{"compound": "LiNiOS (11-20)", "space_group": "R3m", "system": "4.6-Å-thick slab", "method": "DFT (PBEsol)", "surface energy [J m-2]": 0.91}
{"compound": "BeHg₂Zn₂Te₅ (11-20)", "space_group": "R3m", "system": "4.4-Å-thick slab", "method": "DFT (PBE)", "surface energy [J m-2]": 0.10}
{"compound": "Zn₂Al₅ (100)", "space_group": "C2/m", "system": "14.1-Å-thick slab", "method": "DFT (PBE)", "surface energy [J m-2]": 0.74}
{"compound": "chalcopyrite AgInSe2", "space_group": "I-42d", "system": "(110) surface, 4.4 Å film", "method": "DFT (LDA)", "surface energy [J m-2]": 0.42}
{"compound": "Mg₂Zn₄S₃Te₃ (010)", "space_group": "Cm", "system": "6.2-Å-thick slab", "method": "PBEsol+D3(BJ)", "remark": "doubtful: it includes the strain energy of another functional's geometry", "surface energy [J m-2]": 0.55}
{"compound": "Pb5S3SeTe", "space_group": "R3m", "system": "(11-20) surface, 8.6 Å film", "method": "DFT (PBE)", "remark": "doubtful: it includes the strain energy of another functional's geometry", "surface energy [J m-2]": 0.23}
{"compound": "WC-type molybdenum phosphide (11-20)", "system": "6.4-Å-thick slab", "method": "DFT (LDA)", "remark": "doubtful: it includes the strain energy of another functional's geometry", "surface energy [J m-2]": 2.75}
{"compound": "PbSn (100)", "space_group": "Pmma", "system": "9.5-Å-thick slab", "method": "DFT (PBEsol)", "surface energy [J m-2]": 0.46}
{"compound": "HfW", "space_group": "Cmmm", "system": "(100) surface, 11.7 Å film", "method": "MACE-MPA-0 (machine-learned potential)", "surface energy [J m-2]": 2.10}
{"compound": "CdPbSSe", "space_group": "R3m", "system": "(11-20) surface, 6.1 Å film", "method": "PET-OMAD-S (machine-learned potential)", "surface energy [J m-2]": 0.36}
{"compound": "CdZnTe₂ (11-20)", "space_group": "P3m1", "system": "8.8-Å-thick slab", "method": "DFT (r2SCAN)", "surface energy [J m-2]": 0.22}
{"compound": "YAl₂N₃ (110)", "space_group": "Cmc2₁", "system": "5.0-Å-thick slab", "method": "DFT (PBEsol)", "surface energy [J m-2]": 1.67}
{"compound": "titanium aluminide (TiAl)", "space_group": "C2/m", "system": "(010) slab, 7.3-Å-thick slab", "method": "DFT (r2SCAN)", "surface energy [J m-2]": 2.03}
{"compound": "CoNi₃Si₂ (010)", "space_group": "P2₁/m", "system": "7.3-Å-thick slab", "method": "DFT (PBE)", "remark": "doubtful: it includes the strain energy of another functional's geometry", "surface energy [J m-2]": 2.07}
{"compound": "IrNiSi₂ (010)", "space_group": "Pmc2₁", "system": "12.0-Å-thick slab", "method": "DFT (r2SCAN)", "remark": "doubtful: it includes the strain energy of another functional's geometry", "surface energy [J m-2]": 2.84}
{"compound": "Y₃In₂N₅ (11-20)", "space_group": "R-3m", "system": "6.9-Å-thick slab", "method": "DFT (LDA)", "remark": "doubtful: it includes the strain energy of another functional's geometry", "surface energy [J m-2]": 2.08}
{"compound": "Mn₂Fe₃ (001)", "space_group": "Immm", "system": "6.3-Å-thick slab", "method": "PET-OMat-S (machine-learned potential)", "surface energy [J m-2]": 2.72}
{"compound": "HfTiC₂ (11-20)", "space_group": "R-3m", "system": "9.4-Å-thick slab", "method": "PET-MAD-S 1.6 (machine-learned potential)", "surface energy [J m-2]": 3.83}
{"compound": "zinc silicon nitride (ZnSiN₂)", "space_group": "R3m", "system": "(11-20) slab, 4.6-Å-thick slab", "method": "SevenNet-l3i5 (machine-learned potential)", "surface energy [J m-2]": 1.30}
{"compound": "W₅Mo₂ (110)", "space_group": "C2/m", "system": "4.3-Å-thick slab", "method": "PET-OMat-S (machine-learned potential)", "surface energy [J m-2]": 3.16}
{"compound": "Mg₅Se₂Te₃ (100)", "space_group": "C2/m", "system": "13.7-Å-thick slab", "method": "CHGNet 0.3.0 (machine-learned potential)", "surface energy [J m-2]": 0.15}
{"compound": "LiBi2", "space_group": "Cmcm", "system": "(010) surface, 15.3 Å film", "method": "rVV10", "remark": "doubtful: it includes the strain energy of another functional's geometry", "surface energy [J m-2]": 0.60}
{"compound": "hcp copper (0001)", "space_group": "P6₃/mmc", "system": "8.4-Å-thick slab", "method": "EAM (force field)", "surface energy [J m-2]": 1.22, "expt.": "Cu (Fm-3m): mean surface energy = 1.78 J/m²"}
{"compound": "Cd₃ZnS₂Se₂ (010)", "space_group": "Cm", "system": "6.2-Å-thick slab", "method": "PET-OMAD-S (machine-learned potential)", "surface energy [J m-2]": 0.36}
{"compound": "trigonal platinum dibismuthide (10-10)", "space_group": "P31m", "system": "5.8-Å-thick slab", "method": "r2SCAN+SOC", "remark": "doubtful: it includes the strain energy of another functional's geometry", "surface energy [J m-2]": 0.66}
{"compound": "cubic aluminum antimonide (110)", "system": "11.0-Å-thick slab", "method": "DFT (r2SCAN)", "surface energy [J m-2]": 0.66}
{"compound": "TiGeSi", "space_group": "P2/c", "system": "(001) surface, 9.1 Å film", "method": "DFT (PBE)", "surface energy [J m-2]": 1.60}
{"compound": "Ni₂GeSi (100)", "space_group": "P2₁", "system": "9.3-Å-thick slab", "method": "DFT (PBE)", "surface energy [J m-2]": 0.56}
{"compound": "YPd2Sb2", "space_group": "P4/nmm", "system": "(100) surface, 8.9 Å film", "method": "DFT (PBE)", "surface energy [J m-2]": 0.58}
{"compound": "WSnTe₄ (110)", "space_group": "Imma", "system": "11.1-Å-thick slab", "method": "r2SCAN+rVV10", "remark": "doubtful: it includes the strain energy of another functional's geometry", "surface energy [J m-2]": 0.26}
{"compound": "titanium monoselenide (TiSe)", "space_group": "P6₃/mmc", "system": "(10-10) slab, 11.6-Å-thick slab", "method": "DFT (PBEsol)", "surface energy [J m-2]": 1.08}
{"compound": "diaspore (HAlO2)", "space_group": "Pnma", "system": "(010) surface, 7.1 Å film", "method": "DFT (LDA)", "remark": "doubtful: it includes the strain energy of another functional's geometry", "surface energy [J m-2]": 2.08, "expt.": "HAlO2 (boehmite, Cmcm): mean surface energy = 0.5 J/m²"}